rev-vdW-DF2 run on 5-layer stack of BN in Ab Bc Cb Ba Ac stacking, sites labeled bottom to top, uppercase for anions and lowercase for cations (remark: not checked against measurements) finished: out-of-plane distance between the interfacial atomic planes of layers 1 and 2 from the bottom = 3.273 Å, out-of-plane distance between the interfacial atomic planes of layers 2 and 3 from the bottom = 3.275 Å, out-of-plane distance between the interfacial atomic planes of layers 3 and 4 from the bottom = 3.259 Å, out-of-plane distance between the interfacial atomic planes of layers 4 and 5 from the bottom = 3.272 Å